At the DFT (PBEsol) level, Cu₂CaO₄ [I4₁/a] shows a formation energy from the elements of -1.37 eV per atom. According to DFT (r2SCAN), FeB-type HfSi [Pnma] has a formation energy from the elements of -0.86 eV per atom. In experiments on it, the formation enthalpy is -142 kJ/mol (298 K).